According to LAK on r2SCAN geometries, an In atom (with a share of the trapped electrons; neighbours O at 2.15, 2.15 and 2.22 Å; nearest metal Zn at 2.67 Å; 3.53 Å from the defect) at interstitial H (charge -1; as a hydroxyl; nearest metals Zn at 2.4 Å, In at 2.5 Å, Zn at 2.5 Å, Zn at 2.9 Å and Ga at 3.1 Å) in amorphous InGaZnO4 of low density (4.75 g/cm³) (remark: such values missed their lab check, which had only other elements; a learned potential made the glass; metals trap two of the electrons, and in HSE06 such forms are almost never as stable as charge +1) has a ¹¹⁵In C_Q of -297 MHz and an EFG asymmetry parameter η of 0.54.

At the HSE06-D3(BJ)//r2SCAN+rVV10 level, the reaction O-H* + Mo(C6H6)2 → O-Mo(C6H6)(C6H6·H)* at a full inhibitor layer of (dimethylamino)trimethylsilane (bound by SiMe3(NMe2) + H* → SiC3H9* + C2H7N; 2.8 per nm²) on amorphous SiO$_{2}$ with 4.1×10¹⁴ OH/cm² (supercell area of 1.45 nm²) (remark: not checked against measurements; a spectator ligand has slipped on or left its metal; a structure isn't fully relaxed; one patch of a glass that a learned potential made; the slab has a lower form) shows an energy of the transition state with respect to the separated reactants of 3.01 eV, a transition-state energy difference between the inhibited and uninhibited surfaces (inhibited − uninhibited, each at its best site) of 2.86 eV and a ΔE$_{rxn}$ (separated reactants → adsorbed products) of 1.89 eV.